DFT results

Compound; Case; Method; Remark; E_vac(modified) − E_vac(unmodified), each relative to the potential deep in the slab [eV]
Si(100)-(2×1), with one H on each dimer atom, after replacing 0.8 H per nm² by Br; 1.18 nm² cell; r2SCAN+rVV10; this method missed its lab check on level shifts; 0.21
α-quartz SiO2(0001) with 9.7 geminal silanols per nm², after replacing 0.7 OH per nm² by Cl; 1.44 nm² cell; HSE06//r2SCAN+rVV10; -; -0.01
initially bare Si0.5Ge0.5(100), with buckled dimers (p(2×2)), after adsorbing 4.9 HCl per nm²; periodic surface cell, 1.23 nm² in area; HSE06//r2SCAN+rVV10; "a rebuilt layer, which a real surface needn't reach; one random arrangement of the alloy; r2SCAN+rVV10 missed its lab check on level shifts"; 0.38
initially clean w-ZnO(10-10) after exchanging 4.5 O per nm² for 2 Br each; periodic surface cell, 1.34 nm² in area; RPBE//r2SCAN+rVV10; a rebuilt layer, which a real surface needn't reach; 0.67
initially bare ZrO2(-111) (monoclinic phase), 10.5 O/nm² exchanged, 2 F in for every O out; periodic surface cell, 1.33 nm² in area; rev-vdW-DF2//r2SCAN+rVV10; a rebuilt layer, which a real surface needn't reach; 1.87
β-Si3N4 (10-10) facet taken from the bare state to a loading of 1.5 adsorbed HF per nm²; periodic surface cell, 1.32 nm² in area; rev-vdW-DF2//r2SCAN+rVV10; a rebuilt layer, which a real surface needn't reach; -0.31
initially bare rutile TiO2(110), after adsorbing 1.7 HCl per nm²; 1.15 nm² cell; rev-vdW-DF2//r2SCAN+rVV10; sensitive to the slab's thickness; 0.19
initially bare MgO(100) surface at HBr coverage of 2.8 nm⁻²; periodic surface cell, 1.41 nm² in area; HSE06//r2SCAN+rVV10; a rebuilt layer, which a real surface needn't reach; 1.99
fluorinated α-Al2O3(0001), with 15.3 bridging F per nm², after replacing 2.2 O per nm² by 2 F each; 1.37 nm² cell; rev-vdW-DF2//r2SCAN+rVV10; a rebuilt layer, which a real surface needn't reach; 0.57
initially bare monoclinic HfO2(-111), after adsorbing 6.9 HCl per nm²; 1.31 nm² cell; HSE06//r2SCAN+rVV10; a rebuilt layer, which a real surface needn't reach; 1.51
initially bare AlN(10-10) surface at HF coverage of 2.2 nm⁻²; periodic surface cell, 0.93 nm² in area; r2SCAN+rVV10; -; 0.81
rearranged form of bare β-Ga2O3(010), after replacing 7.3 O per nm² by S; periodic surface cell, 1.37 nm² in area; rev-vdW-DF2//r2SCAN+rVV10; a rebuilt layer, which a real surface needn't reach; -0.70
Cl-covered InP(110) at a coverage of 16.3 Cl atoms/nm², starting from the clean surface; periodic surface cell, 1.47 nm² in area; r2SCAN+rVV10; "a rebuilt layer, which a real surface needn't reach; this method missed its lab check on level shifts"; 1.47
fluorinated rutile SnO2(110), with 4.7 terminal F and 4.7 bridging F per nm², after adsorbing 6.2 HF per nm²; 1.29 nm² cell; HSE06//r2SCAN+rVV10; "a rebuilt layer, which a real surface needn't reach; sensitive to the slab's thickness"; -1.35
initially clean amorphous InGaZnO4 with 7.7 O atoms per nm² each replaced by 2 F; periodic surface cell, 1.16 nm² in area; rev-vdW-DF2//r2SCAN+rVV10; "a rebuilt layer, which a real surface needn't reach; one patch of a glass that a learned potential made"; 1.20
initially bare GaAs(110) surface at HF coverage of 4.4 nm⁻²; periodic surface cell, 1.35 nm² in area; RPBE//r2SCAN+rVV10; r2SCAN+rVV10 missed its lab check on level shifts; 1.07
H adsorbed on clean Ge(100)-p(2×2) with tilted dimers, 9.4 atoms/nm²; periodic surface cell, 1.28 nm² in area; HSE06//r2SCAN+rVV10; "a rebuilt layer, which a real surface needn't reach; r2SCAN+rVV10 missed its lab check on level shifts"; -0.13
initially bare bixbyite Y2O3(111), after adsorbing 6.2 HF per nm²; 1.94 nm² cell; RPBE//r2SCAN+rVV10; a rebuilt layer, which a real surface needn't reach; -1.06
a rearranged form of hydroxylated hexagonal La2O3(0001), with OH, after replacing 10.0 OH per nm² by Br; 1.20 nm² cell; RPBE//r2SCAN+rVV10; a rebuilt layer, which a real surface needn't reach; 2.27
initially bare α-MoO3(010), after adsorbing 10.8 HF per nm²; 1.29 nm² cell; HSE06//r2SCAN+rVV10; "a rebuilt layer, which a real surface needn't reach; the slab may be too thin"; -0.56
hydroxyl-covered (111) facet of bixbyite-structured In2O3 carrying 3.4 bridged OH groups per square nanometer, after taking up 2.3 HF per square nanometer; periodic surface cell, 1.78 nm² in area; HSE06//r2SCAN+rVV10; a rebuilt layer, which a real surface needn't reach; 1.21
4H-SiC(0001), with one H on each top Si atom, after replacing 1.0 H per nm² by F; periodic surface cell, 0.98 nm² in area; rev-vdW-DF2//r2SCAN+rVV10; "on the hexagonally stacked one of this polytype's two terraces; r2SCAN+rVV10 missed its lab check on level shifts"; 0.18
monolayer MoS2, after replacing 11.5 S per nm² by F; 1.40 nm² cell; RPBE//r2SCAN+rVV10; -; -0.49
formerly bare GaN(10-10) after exchanging 4.1 N per nm² for Cl at 3 Cl per N; periodic surface cell, 0.99 nm² in area; RPBE//r2SCAN+rVV10; a rebuilt layer, which a real surface needn't reach; 1.59